DFT results

Sn3Ge5 [R3] | DFT-PBE | enthalpy of formation 0.16 eV atom⁻¹